Formula  Space group  System  Theory  Remark  Formation enthalpy [eV]
La4BiAs2Te  P2/m  neutral Bi vacancy, 32-atom cell, from the pure elements  AM05  doubtful: it includes the strain energy of another functional's geometry  2.8
orthorhombic ZrTi2GeO8  Cmm2  neutral titanium-on-germanium antisite, 48-atom simulation cell, with respect to the elemental phases  r2SCAN  -  -4.9
A15 Ta3Pt  -  neutral interstitial oxygen, 32-atom supercell, Ta-rich conditions  r2SCAN  -  -2.5
triclinic Hg2Zn5S6Se  P1  neutral vacancy on the zinc sublattice (site 3 of 5), 28-atom simulation cell, with respect to the elemental phases  r2SCAN  -  4.2
hexagonal Hf3GaC2  P6_3/mmc  neutral gallium-on-carbon antisite, 36-atom simulation cell, with respect to the elemental phases  HSE06  doubtful: it includes the strain energy of another functional's geometry  4.8
tetragonal MoRh4Pt4  I4/mmm  neutral vacancy on the platinum sublattice, 27-atom simulation cell, with respect to the elemental phases  r2SCAN  -  1.7
monoclinic HfNi11P  C2/m  neutral vacancy on the nickel sublattice (next to 10 Ni), 26-atom simulation cell, with respect to the elemental phases  MACE-MPA-0 (machine-learned potential)  -  1.2
rhombohedral Ca2Pd3Sn2  R3m  neutral vacancy on the calcium sublattice (13-fold site), 28-atom simulation cell, with respect to the elemental phases  HSE06  doubtful: it includes the strain energy of another functional's geometry  1.4
tetragonal Pd9In2Sb  P4/mmm  neutral indium-on-palladium antisite (site 4 of 4), 24-atom simulation cell, with respect to the elemental phases  r²SCAN+D3(BJ)  -  -0.3
In3NP2  Cm  neutral In vacancy (site 4 of 6), 36-atom cell, from the pure elements  SevenNet-0 (machine-learned potential)  -  1.2
trigonal ordered ZnS0.125Se0.875  P3m1  neutral vacancy on the selenium sublattice (site 5 of 7), 48-atom simulation cell, with respect to the elemental phases  r²SCAN+D3(BJ)-ATM  -  4.0
triclinic Sb2SnSe5  P1  neutral vacancy on the selenium sublattice (site 2 of 5), 32-atom simulation cell, with respect to the elemental phases  rVV10  -  0.9
tetragonal V5Ga3  I-4m2  neutral vacancy on the vanadium sublattice (next to 6 Ga and 6 V), 32-atom supercell, V-rich conditions  WC  doubtful: it includes the strain energy of another functional's geometry  1.7
rhombohedral NaLi2BiBr6  R3  neutral bismuth self-interstitial, 40-atom simulation cell, with respect to the elemental phases  r2SCAN  -  2.5
In5Al3As8  Cm  neutral In vacancy (site 4 of 5), 32-atom cell, from the pure elements  HSE06  doubtful: it includes the strain energy of another functional's geometry  4.4
orthorhombic In4NP3  Pmm2  neutral phosphorus-on-indium antisite (next to 1 N), 32-atom simulation cell, with respect to the elemental phases  PBEsol  -  1.3